LDA gives Ag substituting for Ti (14-fold site) in Ti (P6/mmm) (1 in 36) (remark: doubtful: it includes the strain energy of another functional's geometry) a substitution energy of 0.3 eV.
r²SCAN gives a Nb dopant on a Ta site (Nb(Ta)) in TaRhNiZn (I-4m2) (1 in 8) a substitution energy of 0.1 eV.
mBEEF predicts that the (11-20) surface of ZnSe (R3m) (9.9 Å film) has an E_vac − E_VBM of 6.2 eV. Measurements on ZnSe (phase not stated) find an ionisation energy of 6.82 eV (photothreshold).
LDA predicts that a neutral H interstitial defect (H(i)) in Cu3Al (P63/mmc) (24-atom cell, Al-rich) (remark: doubtful: it includes the strain energy of another functional's geometry) has a formation energy of 0.0 eV.
SCAN gives the (010) surface of MgSiPAs (Cc) (12.4 Å film) (remark: doubtful: it includes the strain energy of another functional's geometry) a surface energy of 0.9 J m⁻².
HSE06+D3(BJ) predicts that a neutral Ta-on-Te antisite (2-fold site) in TaTe5 (Cmcm) (36-atom cell, Ta-rich) (remark: doubtful: it includes the strain energy of another functional's geometry) has a formation energy of 1.5 eV.
HSE06 predicts that a neutral Ge-site vacancy (V(Ge)) in Mg2AgGeTe4 (I-42m) (32-atom cell, from the pure elements) (remark: doubtful: it includes the strain energy of another functional's geometry) has a formation energy of -0.2 eV.
HISS predicts that the (100) surface of CdHg2Zn2Se5 (Imm2) (8.3 Å film) has a calculated minimum direct band gap of 1.991 eV.
HSE06 gives a Pt dopant on a Zn site (Pt(Zn)) in kesterite Cu2ZnSnS4 (1 in 4) (remark: doubtful: a missing or small moment may come from starting with too little spin, or none) a calculated largest eigenvalue gap in the neighborhood of the Fermi level of 0.408 eV, a calculated E_LUMO − E_HOMO of 0.000 eV, a cell spin magnetic moment of 0.000 μ_B and a maximum local spin moment of 0.000 μ_B.
HSE06 predicts that the (001) surface of GeO2 (C2/m) (10.5 Å film) has a conduction band minimum below the vacuum level of 5.0 eV.
PBEsol gives the (001) surface of La3In2Ga2 (C2/m) (7.8 Å film) a surface energy of 0.9 J m⁻².
r²SCAN predicts that a Ru dopant on a Ta site (Ru(Ta)) in β-Ta2N (1 in 18) has a D(E) averaged from about 0.4 eV below to about 0.4 eV above EF of 0.400 states/eV per atom.
r²SCAN predicts that TiCo (Pnma) has a D(E) averaged from about 0.4 eV below to about 0.4 eV above EF of 0.825 states/eV per atom.
LDA gives the (010) surface of ordered In0.8Al0.2As0.6Sb0.4 (Cm) (4.4 Å film) an E_vac − E_VBM of 5.2 eV.
PBEsol predicts that the (010) surface of Zr2TiRuN4 (P21/m) (6.4 Å film) has an electron work function of 3.4 eV.
MACE-MPA-0 (machine-learned potential) predicts that a W dopant on a Mo site (W(Mo)) in VMo2S4 (P-1) (1 in 8) has a substitution energy of 0.4 eV.
WC gives the (010) surface of TaW3 (Immm) (6.7 Å film) (remark: doubtful: it includes the strain energy of another functional's geometry) a surface energy of 3.5 J m⁻².
HSE06 gives the (11-20) surface of V3Cr4 (R3m) (6.1 Å film) a calculated Eg of 0.0 eV.
MACE-MPA-0 (machine-learned potential) gives a neutral O-site vacancy (V(O)) in SrGa2O4 (I-42d) (28-atom cell, from the pure elements) a formation energy of 4.7 eV.
rev-vdW-DF2 gives the (010) surface of Ge6TeSe5 (Cm) (17.8 Å film) (remark: doubtful: it includes the strain energy of another functional's geometry) a surface energy of 0.5 J m⁻².
PBEsol gives a Mn dopant on a Cu site (Mn(Cu)) in AgCu2PS4 (I-42m) (1 in 8) a cell spin magnetic moment of 4 μ_B and a maximum local spin moment of 3.316 μ_B.
r2SCAN+SOC gives a neutral Sb-on-Al antisite in InAlBSb3 (Imm2) (30-atom cell) a D(E) averaged from about 0.4 eV below to about 0.4 eV above EF of 0.226 states/eV per atom.
BEEF-vdW predicts that the (110) surface of Sc5Ir4Pd (P4/mmm) (6.7 Å film) (remark: doubtful: it includes the strain energy of another functional's geometry) has a surface energy of 1.7 J m⁻².
HSE06 gives the (010) surface of CuMnBiSe3 (P21/m) (5.9 Å film) (remark: not the ground state) a maximum local spin moment of 4.235 μ_B.
r²SCAN predicts that a neutral Al vacancy (site 2 of 2) in Zn3Al2Sn3N8 (P-4) (32-atom cell) (remark: doubtful: the cell, or its vacuum, may be too small for this result) has an avg. 1NN radial relaxation around the defect (+ outward, − inward) of 1.031 angstrom and a maximum displacement of a host atom from its unrelaxed position of 1.049 angstrom.
MACE-MPA-0 (machine-learned potential) gives Li6Ni2Ag (C2/m) an atomic volume of 14 Å^3/atom.
r²SCAN gives Sc3Pt3CuGe2 (P31m) an a of 6.595 angstrom and a lattice parameter c of 3.971 angstrom.
r2SCAN+SOC gives the (110) surface of TiNb2Mo (Fm-3m) (4.5 Å film) an electron work function of 4.4 eV.
r2SCAN0 predicts that neutral antisite Ta on the Te sublattice (Ta(Te)) in K3TaSeTe3 (R3m) (32-atom cell) has a calculated largest eigenvalue gap in the neighborhood of the Fermi level of 1.925 eV, a calculated E_LUMO − E_HOMO of 1.925 eV, a cell spin magnetic moment of 3 μ_B and a maximum local spin moment of 1.371 μ_B.
LDA gives the (001) surface of La3GeS2 (Immm) (6.3 Å film) an electron work function of 2.6 eV.
HSE06 gives a Zn dopant on an As site (Zn(As)) in Ba2Au2SnAs (P-6m2) (1 in 4) (remark: doubtful) a substitution energy of 1.4 eV.
HSE06+D3(BJ) gives a neutral Ga-site vacancy (V(Ga)) (site 2 of 2) in ordered Al0.5Ga0.5N (P3m1) (32-atom cell) a calculated E_LUMO − E_HOMO of 0.523 eV, a cell spin magnetic moment of 3 μ_B and a maximum local spin moment of 0.512 μ_B.